DFT results

When Li₂NbOsO₆ [R3̄, no. 148] is calculated with WC (remark: doubtful: it includes the strain energy of another functional's geometry), the ΔHf is -1.97 eV/atom.